DFT results

GaN (at 1.5 GPa) was studied in r2SCAN+rVV10, where its enthalpy relative to the P63/mmc structure equals -498.1 meV/atom.